Computed values

reaction Ru(dmpd)2* → Ru(dmpd)* + dmpd* on Ru(0001) precovered with 7.5 O per nm², 1.59 nm² cell, dmpd: 2,4-dimethylpentadienyl by r2SCAN+rVV10//rev-vdW-DF2 (remark: the same calculation in rev-vdW-DF2 missed its lab check on clean surfaces' barriers; the barrier may be far too high, as the path may not begin at the reactant's lowest pose; the clean surface's value is doubtful; DFT didn't follow the whole path; the saddle is mainly another motion than the bond's breaking; it binds differently on the clean surface) → ΔΔE_TS (covered − clean, each vs. gas phase) 0.88 eV
Si3H8(ads) → SiH3SiH2(ads) + SiH3(ads) on the Si-terminated (10-12) surface of NbSi2 at a CH3O precoverage of 7.8 nm⁻², 1.53 nm² cell by rev-vdW-DF2 (remark: this method missed its lab check on clean surfaces' barriers; the surface itself rearranges; only an estimate, as no saddle converged; it binds differently on the clean surface; the clean surface's value is doubtful) → ΔΔE_TS (covered − clean, each vs. gas phase) 3.80 eV
reaction Ni(CO)4* → Ni(CO)3* + CO* on the Ni/Si termination of NiSi(111) precovered by I at 4.3 per nm², 1.16 nm² cell by r2SCAN+rVV10//rev-vdW-DF2 (remark: the same calculation in rev-vdW-DF2 missed its lab check on clean surfaces' barriers; it binds differently on the clean surface; the clean surface's value is doubtful) → ΔΔE_TS (covered − clean, each vs. gas phase) 1.18 eV
the reaction Ru(dmbd)(CO)3* → Ru(CH3C(CH2)C(CH2)CH2)(CO)3* + H* on Al-terminated RuAl(100) precovered with 22.3 Ru per nm², 1.61 nm² cell, dmbd: 2,3-dimethylbutadiene by rev-vdW-DF2 (remark: this method missed its lab check on clean surfaces' barriers; the search may have missed a lower arrangement of the layer; it binds differently on the clean surface) → ΔΔE_TS (covered − clean, each vs. gas phase) -4.65 eV
dissociation of adsorbed IrF6 into adsorbed IrF5 and F on NH-precovered Ir(211) (7.3 NH per nm²), 1.09 nm² cell by rev-vdW-DF2 (remark: this method missed its lab check on clean surfaces' barriers; the layer rearranges into a higher form than its reference, and a lower one may exist; the clean surface's value is doubtful) → ΔΔE_TS (covered − clean, each vs. gas phase) 0.49 eV
reaction MoCp2Cl2* → Mo(cyclo[CCHCHCHCH])CpCl2* + H* on Mo(110) precovered with 3.4 C2H5 per nm², 1.75 nm² cell by RPBE//rev-vdW-DF2 (remark: further bonds break past the saddle) → ΔΔE_TS (covered − clean, each vs. gas phase) 0.93 eV
decomposition of Si2Cl6* to SiCl2SiCl3* + Cl* over silicon-terminated Mo3Si(110) with preadsorbed bromine (5.9 atoms/nm²), 1.35 nm² cell by rev-vdW-DF2 (remark: this method missed its lab check on clean surfaces' barriers; DFT didn't follow the whole path; it binds differently on the clean surface; the clean surface's value is doubtful) → ΔΔE_TS (covered − clean, each vs. gas phase) 1.47 eV
decomposition of SiH3Cl* to SiH2Cl* + H* over silicon-terminated TaSi2(10-12) with preadsorbed chlorine (9.2 atoms/nm²), 1.53 nm² cell by rev-vdW-DF2 (remark: this method missed its lab check on clean surfaces' barriers; the layer has a lower arrangement that the search missed; the barrier may be too high, as the path starts above the reactants' lowest state; the surface itself rearranges; counts from the reactant's rearranged layer; the top may be too high, as its layer is in a higher form than the reactant's; may include a further rebuilding of the surface; the layer is metastable; it binds differently on the clean surface) → ΔΔE_TS (covered − clean, each vs. gas phase) 2.24 eV
TiI4* dissociation to TiI3* and I* on CH3-precovered (8.8 nm⁻²), Si-terminated C54-TiSi2(111), 1.36 nm² cell by RPBE//rev-vdW-DF2 (remark: the surface itself rearranges; the layer rearranges into a higher form than its reference, and a lower one may exist; may include a further rebuilding of the surface; it binds differently on the clean surface; the clean surface's value is doubtful) → ΔΔE_TS (covered − clean, each vs. gas phase) 2.14 eV
reaction Ni(PF3)* → Ni* + PF3* on Ni-terminated δ-Ni2Si(100) (axes b < a < c) precovered with 1.9 PF3 per nm², 1.05 nm² cell by RPBE//rev-vdW-DF2 (remark: the clean surface's value is doubtful) → ΔΔE_TS (covered − clean, each vs. gas phase) 0.36 eV
SiH3N(CH3)2* → SiH2N(CH3)2* + H* on CoSi2(111), Si-terminated, 1.3 iPr-amd nm⁻² precoverage, 1.49 nm² cell, iPr-amd: N,N'-diisopropylacetamidinate by r2SCAN+rVV10//rev-vdW-DF2 (remark: the same calculation in rev-vdW-DF2 missed its lab check on clean surfaces' barriers; the clean surface was searched harder than the layer; the clean surface's cell may differ in width; the clean surface's value is doubtful) → ΔΔE_TS (covered − clean, each vs. gas phase) 0.81 eV
reaction Cu(hfac)(cod)* → Cu(CF3C(O)CC(CF3)O)(cod)* + H* on Al-terminated θ-CuAl2(001) precovered with 13.7 H per nm², 1.83 nm² cell, cod: 1,5-cyclooctadiene, hfac: hexafluoroacetylacetonate by optB88-vdW//rev-vdW-DF2 (remark: the same calculation in rev-vdW-DF2 missed its lab check on clean surfaces' barriers; the surface itself rearranges; the layer rearranges into a higher form than its reference, and a lower one may exist; may include a further rebuilding of the surface; the clean surface was searched harder than the layer; it binds differently on the clean surface) → ΔΔE_TS (covered − clean, each vs. gas phase) 0.88 eV
reaction Al(CH3)3* → Al(CH3)2* + CH3* on Al/Sc-terminated Al3Sc(111) precovered with 2.5 (MeCp) per nm², 2.03 nm² cell by rev-vdW-DF2 (remark: this method missed its lab check on clean surfaces' barriers; the surface itself rearranges; the layer rearranges into a higher form than its reference, and a lower one may exist; may include a further rebuilding of the surface; it binds differently on the clean surface; the clean surface's cell may differ in width) → ΔΔE_TS (covered − clean, each vs. gas phase) 0.69 eV
dissociation of adsorbed RhF6 into adsorbed RhF5 and F on NH-precovered Rh(111) (6.0 NH per nm²), 1.01 nm² cell by rev-vdW-DF2 (remark: this method missed its lab check on clean surfaces' barriers; the layer rearranges into a higher form than its reference, and a lower one may exist; it binds differently on the clean surface) → ΔΔE_TS (covered − clean, each vs. gas phase) -0.34 eV
the reaction SiHCl3* → SiHCl2* + Cl* on Si-terminated tetragonal WSi2(112) precovered with 9.6 CO per nm², 1.24 nm² cell by optB88-vdW//rev-vdW-DF2 (remark: the same calculation in rev-vdW-DF2 missed its lab check on clean surfaces' barriers; the layer has a lower arrangement that the search missed; the surface itself rearranges; counts from the reactant's rearranged layer; the top may be too high, as its layer is in a higher form than the reactant's; the search may have missed a lower arrangement of the layer; may include a further rebuilding of the surface; the layer is metastable; it binds differently on the clean surface) → ΔΔE_TS (covered − clean, each vs. gas phase) 0.42 eV
the reaction SiH3N(CH3)2* → SiH2N(CH3)2* + H* on Si-terminated PtSi(011) (axes b < a < c) precovered with 3.8 CH2CHCH2 per nm², 1.58 nm² cell by RPBE//rev-vdW-DF2 (remark: it binds differently on the clean surface) → ΔΔE_TS (covered − clean, each vs. gas phase) 1.43 eV
the reaction Rh(Cp)* → Rh(cyclo[CCHCHCHCH])* + H* on Al/Rh-terminated RhAl(110) precovered with 4.9 AlCl per nm², 1.01 nm² cell by r2SCAN+rVV10//rev-vdW-DF2 (remark: the same calculation in rev-vdW-DF2 missed its lab check on clean surfaces' barriers) → ΔΔE_TS (covered − clean, each vs. gas phase) -1.22 eV
reaction SiH2Cl2* → SiH2Cl* + Cl* on Ru/Si-terminated CsCl-type RuSi(110) precovered with 12.3 O per nm², 0.97 nm² cell by optB88-vdW//rev-vdW-DF2 (remark: the same calculation in rev-vdW-DF2 missed its lab check on clean surfaces' barriers; the layer has a lower arrangement that the search missed; the surface itself rearranges; the layer rearranges into a higher form than its reference, and a lower one may exist; the search may have missed a lower arrangement of the layer; may include a further rebuilding of the surface; only an estimate, as no saddle converged; it binds differently on the clean surface) → ΔΔE_TS (covered − clean, each vs. gas phase) 2.31 eV
reaction MoH2Cp2* → MoHCp2* + H* on Si-terminated tetragonal MoSi2(112) precovered with 4.8 I per nm², 1.65 nm² cell by rev-vdW-DF2 (remark: this method missed its lab check on clean surfaces' barriers; the surface itself rearranges; the layer rearranges into a higher form than its reference, and a lower one may exist; the clean surface was searched harder than the layer) → ΔΔE_TS (covered − clean, each vs. gas phase) 0.69 eV
the reaction SiH3Cl* → SiH2Cl* + H* on Co/Si-terminated CoSi(100) precovered with 0.6 iPr-dad per nm², 1.56 nm² cell, iPr-dad: 1,4-diisopropyl-1,4-diazabutadiene by RPBE//rev-vdW-DF2 (remark: the clean surface's value is doubtful; the clean surface's cell may differ in width) → ΔΔE_TS (covered − clean, each vs. gas phase) -0.04 eV
reaction Ni(iPr-amd)2* → Ni(iPr-amd)* + iPr-amd* on Al/Ni-terminated NiAl(110) precovered with 4.9 C2H5 per nm², 1.64 nm² cell, iPr-amd: N,N'-diisopropylacetamidinate by optB88-vdW//rev-vdW-DF2 (remark: the same calculation in rev-vdW-DF2 missed its lab check on clean surfaces' barriers; the barrier may be too high, as the path starts above the reactants' lowest state; the clean surface was searched harder than the layer; it binds differently on the clean surface) → ΔΔE_TS (covered − clean, each vs. gas phase) 3.93 eV
the reaction AlH3(N(CH3)3)* → AlH2(N(CH3)3)* + H* on Al/Ir-terminated IrAl(110) precovered with 15.6 Ir per nm², 1.02 nm² cell by r2SCAN+rVV10//rev-vdW-DF2 (remark: the same calculation in rev-vdW-DF2 missed its lab check on clean surfaces' barriers; the clean surface's value is doubtful) → ΔΔE_TS (covered − clean, each vs. gas phase) -0.46 eV